crystal & symmetry & case & functional & remark & result \\
\hline
HfLuB4 & No. 47 & on the lattice of HfZrB4 & MVS & - & DOS within ~0.2 eV of EF 0.171 states/eV per atom \\
Al3B2P3Sb2 & No. 160 & - & GGA-PBEsol & - & enthalpy of formation -0.02 eV/atom \\
Ba2Mg2Te3Se & No. 6 & - & DFT-LDA & - & cell volume per atom 30.7 Å³ per atom \\
CaZnSn & No. 186 & - & OFR2 & - & DOS within ~0.2 eV of EF 0.096 states/eV per atom \\
Ti6CuTe2 & No. 189 & - & GGA-PBEsol & without LO-TO splitting & maximum zone-center phonon frequency (no LO-TO splitting) 297 cm-1 \\
SnPb3C2Ge2 & No. 25 & -0.8% biaxial strain in the (001) plane & r²SCAN & without LO-TO splitting & maximum zone-center phonon frequency (no LO-TO splitting) 471 cm-1 \\
Cd2Zn3S4Te & No. 160 & - & HSE & - & computed lowest direct band-gap energy E_dir 0.471 eV \\
NaLuRuH6 & F-43m & - & PET-OMAD-S (machine-learned potential) & - & enthalpy of formation -0.40 eV/atom \\
HfZr4S3Se7 & No. 156 & +3% uniaxial strain along [11-20], other dimensions held & r2SCAN+D3(BJ) & - & energy relative to the unstrained structure 8.357 meV per atom; tension-positive uniaxial stress 3.520 GPa \\
Fe3PtNi2 & No. 156 & - & DFT-LDA & - & net spin moment 1.56 μ_B/atom \\
K3Ag3Sb2 & No. 166 & - & rev-vdW-DF2 & doubtful & harmonic mean of the directional hole effective masses 0.584 m_0 \\
YPtAuAg & I-4m2 & - & PET-OMat-S (machine-learned potential) & - & enthalpy of formation -0.67 eV/atom \\